Calculated properties

PBEsol run on ordered Ta0.8125Nb0.1875 (space group Amm2, #38), neutral tantalum-site vacancy (site 2 of 7), niobium-rich, 32 atoms/cell finished: defect formation enthalpy ΔHf = 3.0 eV
optB88-vdW run on platinous sulfide (space group P42/mmc, #131), neutral platinum-site vacancy, biaxially strained by +1.5% in the (001) plane, supercell of 32 atoms, platinum-rich (remark: doubtful: it includes the strain energy of another functional's geometry) finished: defect formation enthalpy ΔHf = 2.1 eV
MS-PBEl run on ordered In0.4Ga0.6As0.6Sb0.4 (space group Cm, #8), neutral indium-on-gallium antisite (next to 3 As and 1 Sb), pure-element reservoirs, 30-atom supercell (remark: doubtful: it includes the strain energy of another functional's geometry) finished: defect formation enthalpy ΔHf = 0.2 eV
r2SCAN+SOC run on Zr2NbMoS8 (space group Imm2), neutral S vacancy (site 4 of 4), 24-atom cell, from the pure elements (remark: doubtful: it includes the strain energy of another functional's geometry) finished: defect formation enthalpy ΔHf = 2.9 eV
r2SCAN run on Ba2ScTaO6 (space group Amm2, #38), neutral tantalum interstitial, pure-element reservoirs, 30-atom supercell finished: defect formation enthalpy ΔHf = 7.2 eV
HSE06 run on Sc2Mn3Al (space group R-3m, #166), neutral aluminum-site vacancy, pure-element reservoirs, 24-atom supercell (remark: doubtful: it includes the strain energy of another functional's geometry) finished: defect formation enthalpy ΔHf = 2.9 eV
PET-OMat-S (machine-learned potential) run on Hf6Ir5Rh (space group P-1, #2), neutral iridium-on-hafnium antisite (site 1 of 3), pure-element reservoirs, 24-atom supercell finished: defect formation enthalpy ΔHf = 2.9 eV
PBEsol run on LaAgSb2 (space group P4/nmm), neutral B interstitial, 32-atom cell, from the pure elements finished: defect formation enthalpy ΔHf = 2.5 eV